Computed values

With DFT (r2SCAN), we obtain for N at the symmetric [1$\bar{1}$00] tilt grain boundary with (11$\bar{2}$4) boundary plane in hcp Ru (solute coverage of one atom per 0.65 nm²) (remark: this method missed its lab check) a ΔE$_{seg}$ for the lowest-energy segregation site, bulk Ru interstitial reference (negative = attractive) of -1.81 eV.